{"compound": "Co4Fe", "space_group": "R-3m", "method": "optB88-vdW", "remark": "doubtful: it includes the strain energy of another functional's geometry", "formation energy [eV per atom]": 0.05}
{"compound": "BaSrPt2Sn6", "space_group": "Amm2", "method": "HSE06", "formation energy [eV per atom]": -0.71}
{"compound": "Bi3K4SbS4Se4", "space_group": "Cm", "method": "PET-MAD-S 1.6 (machine-learned potential)", "formation energy [eV per atom]": -0.91}
{"compound": "AlCo2YC", "space_group": "Cmcm", "method": "LDA", "remark": "doubtful: it includes the strain energy of another functional's geometry", "formation energy [eV per atom]": -0.42}
{"compound": "Ir4Sr3Ba", "space_group": "Pm", "method": "PET-OMat-S (machine-learned potential)", "formation energy [eV per atom]": -0.24}
{"compound": "Ca2Cu3O5", "space_group": "Cmmm", "method": "r²SCAN", "formation energy [eV per atom]": -1.72}
{"compound": "Al4FeLa", "space_group": "Pmma", "method": "LDA", "remark": "doubtful: it includes the strain energy of another functional's geometry", "formation energy [eV per atom]": -0.47}
{"compound": "LaRh4Ge2", "space_group": "P42/mnm", "method": "r²SCAN", "formation energy [eV per atom]": -0.72}
{"compound": "Bi2MgBaO5", "space_group": "Immm", "method": "r²SCAN", "formation energy [eV per atom]": -1.99}
{"compound": "Cu3Pt2Ag3", "space_group": "C2/m", "method": "PET-OMat-S (machine-learned potential)", "formation energy [eV per atom]": 0.02}
{"compound": "ZnCu2Sr2O2S2", "space_group": "I4/mmm", "method": "r2SCAN+D3(BJ)-ATM", "formation energy [eV per atom]": -1.71}
{"compound": "GaIn3Zn2Pd8Sc2", "space_group": "Immm", "method": "MACE-MPA-0 (machine-learned potential)", "remark": "doubtful: it relaxed to a cell whose proportions differ from the given one's by over 8%", "formation energy [eV per atom]": -0.66}
{"compound": "NbS2F2", "space_group": "P-1", "system": "two-dimensional (2D) nanosheet, 1 layer thick", "method": "r2SCAN+D3(BJ)", "formation energy [eV per atom]": -2.04}
{"compound": "BiSbSSe2", "space_group": "P2/m", "method": "r2SCAN+D3(BJ)-ATM+SOC", "formation energy [eV per atom]": -0.32}
{"compound": "Bi3Sb3S4Te5", "space_group": "P1", "method": "r2SCAN+D3(BJ)", "formation energy [eV per atom]": -0.25}
{"compound": "Nb2Cr3Si", "space_group": "P63/mmc", "method": "PBEsol", "formation energy [eV per atom]": -0.37}
{"compound": "Pd3Zn2Al2", "space_group": "R-3m", "method": "LDA", "remark": "doubtful: it includes the strain energy of another functional's geometry", "formation energy [eV per atom]": -0.63}
{"compound": "InBa2", "space_group": "Pnma", "method": "SOGGA", "remark": "doubtful: it includes the strain energy of another functional's geometry", "formation energy [eV per atom]": -0.30}
{"compound": "Ir2P3N", "space_group": "P21", "method": "HSE06", "formation energy [eV per atom]": -0.44}
{"compound": "Cs2GeCl5I", "space_group": "I4mm", "method": "r²SCAN", "formation energy [eV per atom]": -1.54}
{"compound": "Zn2CuP2O8", "space_group": "P-1", "method": "SevenNet-0 (machine-learned potential)", "formation energy [eV per atom]": -1.81}
{"compound": "HgCu2SiSe2Te2", "space_group": "Fmm2", "method": "PBEsol", "formation energy [eV per atom]": -0.17}
{"compound": "Rh2CoFeAs4", "space_group": "Cc", "method": "PBEsol", "formation energy [eV per atom]": -0.40}
{"compound": "Al2SiSe", "space_group": "I-42d", "method": "r²SCAN", "formation energy [eV per atom]": -0.37}